Simulation summary

* carbon atom replacing selenium in a free-standing 1T-SnSe₂ monolayer: HSE06 (remark: the same atoms are lower as another defect; such values missed their lab check) transition level above valence band (+2/+1) 0.42 eV, transition level below conduction band (+2/+1) 1.10 eV, transition level relative to the vacuum level (+2/+1) -6.15 eV, transition level above valence band (+1/0) 0.97 eV, transition level below conduction band (+1/0) 0.56 eV, transition level relative to the vacuum level (+1/0) -5.61 eV
* hexagonal gallium nitride, H at an interstitial site neighboring a N self-interstitial (Hᵢ–Nᵢ), ground-state configuration in each charge state: DD-r2SCAN (remark: not checked against measurements) transition level above valence band (+1/0) 1.97 eV, pressure coefficient of the transition level's height above the valence band (+1/0) -4 meV/GPa, pressure coefficient of the transition level's depth below the conduction band (+1/0) 41 meV/GPa
* YAl3N4 (space group Cm), Ni on Y's site, an ordered alloy: DD-RSH-CAM (remark: less sure for a partly filled d or f shell; the carriers may be the host's own; a charge may not be stable; this method missed its lab check) transition level above valence band (+4/+3) 0.55 eV, transition level below conduction band (+4/+3) 3.72 eV, transition level above valence band (+3/+1) 0.70 eV, transition level below conduction band (+3/+1) 3.57 eV
* cubic calcium fluoride, substitutional Si impurity at the F site (Si_F): G₀W₀@r2SCAN + r2SCAN relaxation energies (remark: an unsure finite-size correction; the host's gap may be too narrow; not converged with the cell's size; not checked against measurements) transition level above valence band (+5/+3) 5.48 eV, transition level above valence band (+3/+2) 6.75 eV
* ordered Hf₀.₅Zr₀.₅O₂ (space group Pc), vacant Zr site (Va_Zr), spin state with total moment 0 μB for defect charge 0 and 1 μB for defect charge -1: HISS (remark: the same atoms are lower as another defect; this method missed its lab check) transition level above valence band (0/-1) 2.06 eV, transition level below conduction band (0/-1) 4.43 eV
* an extra Al atom in amorphous SiOₓ with x = 1.75, mean over cells' lowest sites: HSE06 on r2SCAN geometries (remark: not checked against measurements; the glass is a bond-switching model) transition level above valence band (+3/+1) 0.74 eV, transition level above valence band (+1/0) 3.50 eV
* 4H-silicon carbide (space group P6₃mc), substitutional Ni impurity at the Si site (Ni_Si), 2b site, CN = 4 (C), d_avg = 1.89 Å: r2SCAN with HSE06 band edges (remark: less sure for a partly filled d or f shell; the host's gap may be too narrow; this method missed its lab check) transition level above valence band (+2/+1) 0.34 eV, transition level below conduction band (+2/+1) 2.79 eV, transition level above valence band (+1/0) 0.82 eV, transition level below conduction band (+1/0) 2.32 eV, transition level above valence band (0/-1) 1.26 eV, transition level below conduction band (0/-1) 1.87 eV
* O at an interstitial site in amorphous In-Ga oxide (In:Ga = 2:1 at. ratio), site that forms a peroxide in charge state 0, with O–In bond lengths of 2.12 and 2.19 Å for one O and 2.22, 2.25 and 2.35 Å for the other: HSE06 (remark: a learned potential made the glass; not checked against measurements, and a related check on crystals missed; one site in one model) transition level above valence band (0/-2) 1.79 eV
* zinc blende gallium phosphide (space group F4̄3m), substitutional Mg impurity at the Ga site neighboring H at an interstitial site (Mg_Ga–Hᵢ), ground-state configuration in each charge state: HSE06 (remark: the pair may not be bound; not checked against measurements) transition level above valence band (0/-2) 1.80 eV, pressure coefficient of the transition level's height above the valence band (0/-2) -18 meV/GPa, pressure coefficient of the transition level's depth below the conduction band (0/-2) -1 meV/GPa
* low quartz (silica), C at an interstitial site (Cᵢ), spin state with total moment 0 μB for defect charge +2 and 1 μB for defect charge +1: HISS (remark: the same atoms are lower as another defect; one charge is never the lowest (negative U); this method missed its lab check) transition level above valence band (+2/+1) 3.70 eV, transition level below conduction band (+2/+1) 5.28 eV
* monoclinic zirconia (space group P2₁/c), substitutional Rh impurity at the Zr site (Rh_Zr), spin state with total moment 3 μB for defect charge +2 and 2 μB for defect charge +1: HISS (remark: the same atoms are lower as another defect; the host itself traps this carrier about as well; this method missed its lab check) transition level above valence band (+2/+1) 0.91 eV, transition level below conduction band (+2/+1) 5.22 eV
* gamma-indium monoselenide, Mo at an interstitial site (Moᵢ): HSE06 (remark: a lower state may be missing; less sure for a partly filled d or f shell; a charge may not be stable; this method missed its lab check) transition level above valence band (+3/+2) 0.25 eV, transition level below conduction band (+3/+2) 0.91 eV